{"formula": "Fe4AlSi3", "sg": "P4/mmm", "case": "neutral V_Al defect, 32-atom cell, from the pure elements", "xc": "r2SCAN+rVV10", "remark": "doubtful: it includes the strain energy of another functional's geometry", "formation energy [eV]": 3.2}
{"formula": "AlGaS3", "sg": "Cc", "xc": "r2SCAN+D3(BJ)", "remark": "doubtful: it includes the strain energy of another functional's geometry", "formation energy referenced to the I41md phases of Ga2S3 and Al2S3 [meV/atom]": 2.577}
{"formula": "Cr2O3", "sg": "Immm", "case": "(010) surface, 7.7 Å film", "xc": "DFT-r2SCAN", "remark": "not the ground state", "surface energy [J/m^2]": 1.3}
{"formula": "Mg2In9Sn", "sg": "P4/mmm", "case": "Al_Mg defect, 1 in 4", "xc": "PET-OMAD-S (machine-learned potential)", "substitution energy [eV]": 0.7}
{"formula": "TiGeTe4", "sg": "Cmc21", "case": "Sb substituting for Te (site 4 of 4), 1 in 24", "xc": "PET-OMAD-S+D3(BJ) (machine-learned potential)", "substitution energy [eV]": 0.5}
{"formula": "HfZrSe3Te", "sg": "C2/m", "case": "neutral Hf_Zr defect (next to 6 Se), 36-atom cell, from the pure elements", "xc": "rVV10", "formation energy [eV]": 0.1}
{"formula": "Mn4PdPtNi6", "sg": "C2/m", "xc": "optPBE-vdW", "remark": "doubtful: it includes the strain energy of another functional's geometry", "formation energy referenced to the Cmmm phases of Mn2PtNi3 and Mn2PdNi3 [meV/atom]": -1.509}
{"formula": "SrGeF6", "sg": "R-3m", "xc": "HSEsol", "electron effective mass m* [m_0]": 0.54}